DFT results

Formula  System  Theory  Remark  ²⁹Si a_iso [MHz]  Anisotropic part b of the silicon-29 hyperfine interaction (where A∥ = a + 2b) [MHz]
diamond cubic Si  Fe–H defect pair (Fe_i–H_i), charge 0, spin 3/2, about Cs symmetry, nucleus: Si with 4 Si at 2.36 to 2.39 Å and 1 Fe at 2.88 Å, 2.88 Å from the atom with the most spin, mean of 2 alike  r2SCAN on HSE06 geometries  the isotropic part lacks core polarization  -9.22  -0.52